Simulation summary

compound; space group; theory; magnetic moment per atom [μB/atom]
YMo2N5; P-1; DFT-r2SCAN; 0.00